Calculated properties

non-crystalline HfSiO<sub>4</sub>, one N2 molecule, migration bottleneck of one amorphous cell, 3 Hf, 4 Si and 7 O in the ring, nearest atom of the unperturbed glass 1.52 Å from the centre, shortest contact N···Hf = 2.27 Å | r²SCAN+rVV10 (remark: a learned potential made the glass) | hop length d over the migration barrier 4.9 angstrom | maximum displacement of any glass atom between the initial and final states of the hop 0.5 angstrom | single-hop migration barrier from the shallower site (coarser settings) 1.35 eV | single-jump E<sub>a</sub> from the more stable side (coarser settings) 1.98 eV
gaseous Ta(tBu)Cl4⁻, doublet, anion of: (tert-butyl)tetrachlorotantalum | ωB97X-D3(BJ) | Hirshfeld partial charge on tantalum 0.46 e | net charge on the tert-butyl ligand from Hirshfeld population analysis -0.31 e | least positive chlorine partial atomic charge (Hirshfeld) -0.31 e | maximum Cl partial atomic charge (Hirshfeld) -0.25 e | Hirshfeld atomic spin population of tantalum 0.78 | Hirshfeld spin population on the tert-butyl ligand 0.04
the gas-phase dissociative electron attachment e⁻ + BaI2 → BaI⁻ + I | CCSD(T)//ωB97X-D3(BJ) (remark: not checked against measurements) | thermochemical onset at 0 K 2.53 eV
bare Ru(0001) slab, reaction triazole → C2H3N3* (with its ring open; triazole = 1,2,4-triazole), 1.01 nm² supercell | rev-vdW-DF2//r²SCAN+rVV10 (remark: not checked against measurements) | energy of the adsorbed products relative to the separated reactants, with surface annealing -3.02 eV
InAs:Ge (F-43m, [Ge] = 1.1×10²¹ cm⁻³, 6.25% of the As sublattice), neutral dopants in a periodic supercell, lattice constants fixed at the undoped r2SCAN+rVV10 values, without SOC | TASK on r²SCAN geometries (remark: not checked against measurements) | v<sub>doped</sub>/v<sub>undoped</sub> (band velocity at the Fermi surface, supercell folding corrected) 1.04 | spectral weight of the unfolded band at the Fermi surface 74 % | germanium admixture in the band at the Fermi energy 14 % | projection of the pristine host band onto the atom the dopant replaces, at the Fermi surface 4.6 %
a-HfO<sub>2</sub> slab with 6.7 surface OH per nm², tetrakis(dimethylamido)hafnium adsorbed on a full inhibitor layer of butanethiol (bound by BuSH + OH* → C4H9S* + H2O; 3.3 per nm²), 1.19 nm² supercell | transition-state theory on optB88-vdW//r²SCAN+rVV10 (remark: not checked against measurements; one patch of a glass that a learned potential made; with estimated vibrations) | Arrhenius E<sub>a</sub> for molecular desorption at 250 °C 1.02 eV | log10[k<sub>des</sub>,mol (s⁻¹)] at 150 °C 6.9 | log10[k<sub>des</sub>,mol (s⁻¹)] at 250 °C 9.2 | log10[k<sub>des</sub>,mol (s⁻¹)] at 350 °C 10.8
zinc-blende BP in F-43m, interstitial Cu (Cu<sub>i</sub>) | DD-RSH-CAM + a hydrogenic model with r²SCAN's band mass (remark: a lower state may be missing; less sure for a partly filled d or f shell; this method missed its lab check) | E(1+/0) - E<sub>VBM</sub> 1.90 eV | E<sub>CBM</sub> - E(1+/0) 0.06 eV
β-Ga2O3 in C2/m, interstitial He, in the lowest form on its migration path | HSE06 (remark: not checked against measurements) | relaxation volume in charge state 0 4.9 Å^3